Simulation summary

## Cd<sub>5</sub>S<sub>2</sub>SeTe<sub>2</sub> (I-4m2)
r²SCAN results
average electron effective mass: 0.11 mₑ

## Ba2SrPbSe4 (P2/m), +2.25% biaxial strain in the (001) plane, other dimensions held
LDA results
E<sub>strained</sub> − E<sub>unstrained</sub>: 10.34 meV per atom
⟨σ<sub>∥</sub>⟩ (tension positive): 2.230 GPa

## MgCdS2 (R3m)
PET-OMAD-S (machine-learned potential) results
isotropic average of the lattice thermal conductivity tensor at 300 K: 10.85 W/m-K
lattice thermal conductivity κ<sub>⊥</sub> (normal to c) at 300 K: 12.17 W/m-K
κ<sub>ph</sub> ∥ c at 300 K: 8.220 W/m-K
isotopically pure lattice thermal conductivity κ<sub>pure</sub> at 300 K, averaged over x, y and z: 11.21 W/m-K

## In<sub>6</sub>SbPTe<sub>4</sub> (C2/m)
HSEsol results
calculated energy gap: 0.00 eV

## Al<sub>3</sub>N<sub>2</sub>As (Cm)
optPBE-vdW results
remark: doubtful: it includes the strain energy of another functional's geometry
ΔH<sub>f</sub>: -0.81 eV/atom

## ZrTi<sub>2</sub>O (Cmmm)
r²SCAN results
average DOS within approximately ±0.2 eV of the Fermi level: 0.567 states/eV per atom
mean Fermi velocity ⟨v<sub>F</sub>⟩: 3.146 10⁵ m/s
ħω_p (directional average): 3.636 eV
ρ × λ (directional average): 14.88 10⁻¹⁶ Ω m²

## MgTi2Sn (P4/mmm)
rMS-RPBEl results
mean atomic volume: 18.9 A^3/atom

## Ba<sub>3</sub>Sb<sub>2</sub>O<sub>8</sub> (R-3m), (0001) plane strained biaxially by +2.4%
LDA results
calculated energy gap: 2.69 eV